With DFT (r2SCAN), we obtain for ordered Sn0.3Si0.7 in R3m, No. 160 (under biaxial strain of -1.6% in the (0001) plane) a softest optical mode frequency at q = 0 (negative if unstable) of 47.16 1/cm. Calculations on ordered Cd2Ge0.5Si0.5O4 in I-4, No. 82 with DFT (r2SCAN) (remark: doubtful: it includes the strain energy of another functional's geometry) yield a formation enthalpy of -1.8 eV per atom. With DFT (PBEsol), we obtain for Mg4MnN4 in P-43m, No. 215 (remark: doubtful) a total magnetic moment per atom of 0.3 μB/atom. With PET-OMAD-S (machine-learned potential), we obtain for ordered Sc0.5In0.25Al0.25N in P2/m, No. 10 (under biaxial strain of -1% in the (010) plane) a strain-induced change in total energy of 3.013 meV atom⁻¹ and an average in-plane stress (σxx + σyy)/2 (tensile > 0) of -4.482 GPa. Calculations on ordered Cd0.5Mg0.5S in P-6m2, No. 187 with rVV10 (remark: without LO-TO splitting) yield an ω_max(Γ) of 344 1/cm. With WC, we obtain for Fe6GaBi in P-6m2, No. 187 a density of states N(E) averaged over approximately EF ± 0.2 eV of 0.674 states/eV per atom, a spin polarization P close to the Fermi level of -2.54 % and a largest local magnetic moment (spin contribution) of 2.392 Bohr magnetons. Calculations on Pb3C2Ge in P3m1, No. 156 with MACE-MPA-0 (machine-learned potential) (remark: without LO-TO splitting) yield an ω_max(Γ) of 419 1/cm. With MACE-MPA-0 (machine-learned potential), we obtain for ordered PbSe0.5Te0.5 in R-3m, No. 166 a formation enthalpy of -0.5 eV per atom. With MACE-MPA-0 (machine-learned potential), we obtain for ordered Sn0.5Ge0.5O2 in F-43m, No. 216 a volume of 26 Å³ per atom. With DFT (PBEsol), we obtain for RuCo2NiSi8 in Cmmm, No. 65 (pressure: 7.5 GPa) a volume of 13 Å³ per atom. With PET-OMat-S (machine-learned potential), we obtain for ordered W0.6Mo0.4 in C2/m, No. 12 (under biaxial strain of +0.8% in the (001) plane) a volume of 16 Å³ per atom. Calculations on ordered As2Se0.5S0.5 in Pc, No. 7 with DFT (PBEsol) yield a volume of 21 Å³ per atom.